WMoN2 (space group Pmm2)
functional: PBE
volume: 10 Å³ per atom

GeSi3O8 (space group C2/m)
functional: PBE
shortest distance from O to its first shell of neighbours: 1.771 Å
longest distance from O to its first shell of neighbours: 1.926 Å

Sc6YN7 (space group R-3m)
functional: PBEsol
volume: 12 Å³ per atom

Pb2ZrSnO6 (space group P4mm, no. 99)
functional: LDA
volume: 14 Å³ per atom